An ordered substitutional alloy with Pb occupying 1/16 of the Si sites in silicon in Fd-3m, #227 (neutral Si15Pb supercell, space group F-43m, (111)[11-2] shear, all other stress components relaxed) was studied in RPBE, where its true shear stress (at 21% shear strain) equals 5.82 GPa, its true shear stress (at 24.5% shear strain) equals 6.05 GPa, its true shear stress (at 28% shear strain) equals 6.30 GPa and its true shear stress (at 31.5% shear strain) equals 6.15 GPa. silicon nitride in P63/m, #176 (β-Si3N4 structure, (10-10)[-12-10] shear, other stress components relaxed) was studied in RPBE, where its true shear stress (at 1.4% shear strain) equals 1.54 GPa, its true shear stress (at 3.5% shear strain) equals 3.83 GPa, its true shear stress (at 7% shear strain) equals 7.55 GPa, its true shear stress (at 10.5% shear strain) equals 11.2 GPa, its true shear stress (at 14% shear strain) equals 14.7 GPa and its true shear stress (at 17.5% shear strain) equals 18.1 GPa. gallium(III) oxide in C2/m, #12 (β-Ga2O3 structure, b < c < a, β = 104°, (100)[010] shear, other stress components relaxed) was studied in r2SCAN (remark: past the first instability in r2SCAN), where its true shear stress (at 15.8% shear strain) equals 14.5 GPa. tungsten in Im-3m, #229 (shear plane (112), shear direction [11-1], remaining stresses zero) was studied in r2SCAN, where its true shear stress (at 1.4% shear strain) equals 2.44 GPa, its true shear stress (at 3.5% shear strain) equals 5.96 GPa, its true shear stress (at 7% shear strain) equals 11.3 GPa, its true shear stress (at 10.5% shear strain) equals 15.6 GPa, its true shear stress (at 14% shear strain) equals 18.5 GPa and its true shear stress (at 17.5% shear strain) equals 20.6 GPa. An ordered alloy with Mg on 1 of 8 Ga sites in GaAs in F-43m (neutral Ga7MgAs8 cell of symmetry F-43m, in shear on (111) along [11-2], other stresses relaxed) was studied in PBEsol, where its true shear stress (at 1.4% shear strain) equals 0.30 GPa, its true shear stress (at 3.5% shear strain) equals 0.75 GPa, its true shear stress (at 7% shear strain) equals 1.47 GPa, its true shear stress (at 10.5% shear strain) equals 2.14 GPa, its true shear stress (at 14% shear strain) equals 2.73 GPa and its true shear stress (at 17.5% shear strain) equals 3.20 GPa. Within PBEsol, silicon carbide in F-43m, #216 (shear plane (111), shear direction [1-10], remaining stresses zero) is found to have a true shear stress (at 21% shear strain) of 24.7 GPa, a true shear stress (at 24.5% shear strain) of 26.8 GPa, a true shear stress (at 28% shear strain) of 28.2 GPa, a true shear stress (at 31.5% shear strain) of 29.2 GPa, a true shear stress (at 35% shear strain) of 29.3 GPa and a true shear stress (at 38.5% shear strain) of 28.4 GPa. Within r2SCAN, tantalum in Im-3m, #229 (shear plane (001), shear direction [100], remaining stresses zero) is found to have a true shear stress (at 21% shear strain) of 13.2 GPa, a true shear stress (at 21.9% shear strain) of 13.5 GPa and a true shear stress (at 22.3% shear strain) of 13.4 GPa. Within RPBE, TiSi2 in Fddd (C54 structure, axes b < a < c, in shear on (011) along [01-1], other stresses relaxed) (remark: past the first instability in r2SCAN) is found to have a true shear stress (at 21% shear strain) of 19.2 GPa, a true shear stress (at 24.5% shear strain) of 20.0 GPa, a true shear stress (at 28% shear strain) of 19.9 GPa and a true shear stress (at 31.5% shear strain) of 19.5 GPa. InP in F-43m (in shear on (111) along [11-2], other stresses relaxed) was studied in RPBE, where its true shear stress (at 42% shear strain) equals 4.33 GPa and its true shear stress (at 45.5% shear strain) equals 4.22 GPa. aluminum oxide in R-3c, #167 (corundum phase, relaxed shear deformation on the (0001) plane in the [1-100] direction) was studied in r2SCAN, where its true shear stress (at 1.4% shear strain) equals 2.09 GPa, its true shear stress (at 3.5% shear strain) equals 5.15 GPa, its true shear stress (at 7% shear strain) equals 9.87 GPa, its true shear stress (at 10.5% shear strain) equals 13.8 GPa, its true shear stress (at 14% shear strain) equals 16.7 GPa and its true shear stress (at 17.5% shear strain) equals 17.6 GPa. An ordered substitutional alloy with Sc occupying 1/4 of the Al sites in aluminum nitride in P63mc, #186 (WZ, Al3ScN4 cell, P3m1, net charge 0, full Sc (0001) planes, pure shear on the (10-10)[-12-10] slip system, other σij relaxed) was studied in PBEsol, where its true shear stress (at 19.3% shear strain) equals 11.9 GPa, its true shear stress (at 21% shear strain) equals 11.8 GPa, its true shear stress (at 21.9% shear strain) equals 11.6 GPa, its true shear stress (at 22.8% shear strain) equals 11.3 GPa and its true shear stress (at 24.5% shear strain) equals 10.5 GPa. Fe in Im-3m (in shear on (110) along [1-11], other stresses relaxed) was studied in PBEsol (remark: functionals differ widely for this metal), where its true shear stress (at 1.4% shear strain) equals 1.26 GPa, its true shear stress (at 3.5% shear strain) equals 3.08 GPa, its true shear stress (at 7% shear strain) equals 5.85 GPa, its true shear stress (at 10.5% shear strain) equals 8.02 GPa, its true shear stress (at 14% shear strain) equals 9.12 GPa and its true shear stress (at 17.5% shear strain) equals 9.62 GPa. Within PBEsol, boron arsenide in F-43m, #216 (shear plane (111), shear direction [11-2], remaining stresses zero) is found to have a true shear stress (at 42% shear strain) of 18.4 GPa, a true shear stress (at 45.5% shear strain) of 18.4 GPa, a true shear stress (at 49% shear strain) of 18.5 GPa, a true shear stress (at 52.5% shear strain) of 18.3 GPa and a true shear stress (at 56% shear strain) of 18.0 GPa. WSi2 in I4/mmm (C11b structure, under a constant hydrostatic tension of 2 GPa, in shear on (110) along [1-11], other stresses relaxed, stress and strain counted from the hydrostatic state) was studied in PBEsol, where its true shear stress (at 1.4% shear strain) equals 2.69 GPa, its true shear stress (at 3.5% shear strain) equals 6.65 GPa, its true shear stress (at 7% shear strain) equals 12.8 GPa, its true shear stress (at 10.5% shear strain) equals 18.0 GPa, its true shear stress (at 14% shear strain) equals 22.2 GPa and its true shear stress (at 17.5% shear strain) equals 25.4 GPa. Within r2SCAN, aluminum arsenide in F-43m, #216 (shear plane (111), shear direction [11-2], remaining stresses zero) is found to have a true shear stress (at 21% shear strain) of 5.10 GPa, a true shear stress (at 24.5% shear strain) of 5.56 GPa, a true shear stress (at 28% shear strain) of 5.97 GPa, a true shear stress (at 31.5% shear strain) of 6.32 GPa, a true shear stress (at 35% shear strain) of 6.59 GPa and a true shear stress (at 38.5% shear strain) of 6.76 GPa. ruthenium aluminide in Pm-3m, #221 (shear plane (123), shear direction [-1-11], remaining stresses zero) was studied in r2SCAN, where its true shear stress (at 1.4% shear strain) equals 1.43 GPa, its true shear stress (at 3.5% shear strain) equals 3.55 GPa, its true shear stress (at 7% shear strain) equals 6.95 GPa, its true shear stress (at 10.5% shear strain) equals 10.2 GPa, its true shear stress (at 14% shear strain) equals 13.0 GPa and its true shear stress (at 17.5% shear strain) equals 15.4 GPa.